DFT results

When Rh3AuZn4 (space group No. 47) is calculated with r2SCAN, the G-modulus is 73 GPa and the E is 193 GPa.

When Mn6Co5Ge (space group No. 47) is calculated with r2SCAN, the G-modulus is 102 GPa and the E is 253 GPa.

When HfCoGe2 (space group P4/nmm) is calculated with r2SCAN, the G-modulus is 76 GPa and the E is 191 GPa.

We ran r²SCAN+U on MnWO4 (space group P2/c) and found that its G-modulus is 55 GPa and its E is 145 GPa.

When Mn(NO3)2 (manganous nitrate) (space group No. 205) is calculated with r²SCAN+U, the G-modulus is 10 GPa and the E is 28 GPa.

We ran r²SCAN+U on CrVW2O8 (space group No. 12) and found that its G-modulus is 113 GPa and its E is 292 GPa.

When CsCrN2 (space group No. 227) is calculated with r2SCAN, the G-modulus is 52 GPa and the E is 135 GPa.

When Na3TlF6 (space group No. 14) is calculated with r2SCAN, the G-modulus is 19 GPa and the E is 50 GPa.

When Ba4SbAsO (space group No. 107) is calculated with r2SCAN, the G-modulus is 20 GPa and the E is 51 GPa.

We ran r2SCAN on ScNb2O6 (space group No. 136) and found that its G-modulus is 91 GPa and its E is 238 GPa.

We ran r2SCAN on NbZn2 Laves phase and found that its G-modulus is 95 GPa and its E is 238 GPa.

When Ca3N2 (space group R-3c) is calculated with r²SCAN+rVV10, the G-modulus is 41 GPa and the E is 106 GPa.

When Dy2NiMnO6 (space group P21/c) is calculated with r²SCAN+U, the G-modulus is 94 GPa and the E is 243 GPa.

When PaUC2 (space group No. 166) is calculated with r2SCAN, the G-modulus is 67 GPa and the E is 174 GPa.

When LiMgAlH6 (space group P321) is calculated with r2SCAN, the G-modulus is 35 GPa and the E is 84 GPa.

When KLiSe (space group No. 129) is calculated with r²SCAN+rVV10, the G-modulus is 17 GPa and the E is 42 GPa.